| Crystal | Case | Method | Remark | Result |
|---|---|---|---|---|
| Ruddlesden-Popper Sr4Ti3O10 supercell (2 f.u.) containing 2 La on the Sr sublattice and 2 Sc on the Ti sublattice | lowest arrangement found, stress-free, space group P1, the ideal Ruddlesden-Popper cell's axes a ≤ b | LDA | not checked against measurements; the Ruddlesden-Popper cell can't hold tilts that may lower it; includes local shifts around the defects | average a-axis polar displacement of titanium atoms 0.007 Å; mean polar displacement Δ_Ti along b 0.009 Å; average Ti polar off-centering along c 0.025 Å; ionic polarisation (point-charge model, formal valences) 0.5 μC/cm2 |
| perovskite BaTiO3 with 1 La for Ba and 1 N for O in 8 formula units | lowest arrangement found, stress-free, space group Cm, pseudocubic axes a ≤ b ≤ c | LDA | not checked against measurements; includes local shifts around the defects | average a-axis polar displacement of titanium atoms 0.050 Å; mean polar displacement Δ_Ti along b 0.050 Å; average Ti polar off-centering along c 0.087 Å |
| Gd/F co-substituted anatase TiO2 with 1 Gd on the Ti sublattice and 1 F on the O sublattice per 16 f.u. | lowest arrangement found, stress-free, space group Pm, the ideal anatase cell's axes a ≤ b | PBEsol | not checked against measurements; functionals give different space groups; includes local shifts around the defects | average a-axis polar displacement of titanium atoms 0.000 Å; mean polar displacement Δ_Ti along b 0.010 Å; average Ti polar off-centering along c 0.022 Å |
| Ca-doped Sr4Ti3O10 (Ruddlesden-Popper phase, 1 Sr replaced per 2 formula units) | stress-free, space group P1, the ideal Ruddlesden-Popper cell's axes a ≤ b | r²SCAN+rVV10 | not checked against measurements; includes local shifts around the defects | average a-axis polar displacement of titanium atoms 0.002 Å; mean polar displacement Δ_Ti along b 0.022 Å; average Ti polar off-centering along c 0.002 Å |
| rutile TiO2 with 1 Ti replaced by Ga and 1 by P in a supercell of 16 formula units | lowest arrangement found, stress-free, space group P1, the ideal rutile cell's axes a ≤ b | LDA | not checked against measurements; the rutile cell can't hold a distortion that may lower it; undoped rutile TiO2 comes out much too soft; includes local shifts around the defects | average a-axis polar displacement of titanium atoms 0.001 Å; mean polar displacement Δ_Ti along b 0.021 Å; average Ti polar off-centering along c 0.025 Å |
| perovskite BaTiO3 with 1 Na for Ba and 1 Nb for Ti in 8 formula units | one quasi-random cell, stress-free, space group R3m, pseudocubic axes a ≤ b ≤ c | LDA | not checked against measurements; includes local shifts around the defects | average a-axis polar displacement of titanium atoms 0.078 Å; mean polar displacement Δ_Ti along b 0.078 Å; average Ti polar off-centering along c 0.078 Å |
| perovskite (SrTiO3)_8 containing 2 Sr-site Bi and 2 Ti-site Sc | one quasi-random cell, stress-free, space group Cc, pseudocubic axes a ≤ b ≤ c | PBEsol | not checked against measurements; omits the quantum motion that keeps real SrTiO3 non-polar; includes local shifts around the defects | average a-axis polar displacement of titanium atoms 0.093 Å; mean polar displacement Δ_Ti along b 0.097 Å; average Ti polar off-centering along c 0.097 Å |
| anatase TiO2 with 1 La for Ti and 1 Sb for Ti in 16 formula units | lowest arrangement found, stress-free, space group P1, the ideal anatase cell's axes a ≤ b | r²SCAN+rVV10 | not checked against measurements; functionals give different space groups; includes local shifts around the defects | average a-axis polar displacement of titanium atoms 0.020 Å; mean polar displacement Δ_Ti along b 0.006 Å; average Ti polar off-centering along c 0.037 Å |
| Sr-site-substituted SrTiO3 in the perovskite structure (6 Pb per 8 f.u.) | one quasi-random cell, stress-free, space group P4mm, pseudocubic axes a ≤ b ≤ c | LDA | not checked against measurements; omits the quantum motion that keeps real SrTiO3 non-polar; includes local shifts around the defects | average a-axis polar displacement of titanium atoms 0.000 Å; mean polar displacement Δ_Ti along b 0.000 Å; average Ti polar off-centering along c 0.219 Å |
| rutile TiO2 with 1 B for Ti and 1 F for O in 16 formula units | lowest arrangement found, stress-free, space group P1, the ideal rutile cell's axes a ≤ b | PBEsol | not checked against measurements; the rutile cell can't hold a distortion that may lower it; undoped rutile TiO2 comes out much too soft; includes local shifts around the defects | average a-axis polar displacement of titanium atoms 0.005 Å; mean polar displacement Δ_Ti along b 0.023 Å; average Ti polar off-centering along c 0.021 Å |
| perovskite (SrTiO3)_8 containing 1 Sr-site Ca and 1 Ti-site Zr | one quasi-random cell, stress-free, space group P1, pseudocubic axes a ≤ b ≤ c | r²SCAN+rVV10 | not checked against measurements; the perovskite cell's tilts and polarity may come from its cation order; omits the quantum motion that keeps real SrTiO3 non-polar; includes local shifts around the defects | average a-axis polar displacement of titanium atoms 0.062 Å; mean polar displacement Δ_Ti along b 0.050 Å; average Ti polar off-centering along c 0.080 Å |
| Ba-site-substituted BaTiO3 in the perovskite structure (1 Cd per 8 f.u.) | stress-free, space group Amm2, pseudocubic axes a ≤ b ≤ c | PBEsol | not checked against measurements; functionals give different space groups; includes local shifts around the defects | average a-axis polar displacement of titanium atoms 0.000 Å; mean polar displacement Δ_Ti along b 0.136 Å; average Ti polar off-centering along c 0.136 Å |